r2SCAN+rVV10 gives the reaction Si (adatom) + Al (top layer) → Si (top layer) + Al (adatom) (an adatom's exchange into the top layer) on bare AlN(11-20) surface (surface supercell of 1.07 nm²) a zero-point correction to the reaction energy of 0.01 eV.

r2SCAN+rVV10 gives the reaction Cl* + H* → HCl(g) (recombinative desorption) at facing atoms of two dimer rows (Si-Cl and Si-H) on otherwise clean Si(001)-2×1 (2.36 nm² cell) (remark: a state with two lone dangling bonds may have a lower, spin-polarized form) a zero-point correction to the reaction energy (to the separated products) of -0.08 eV.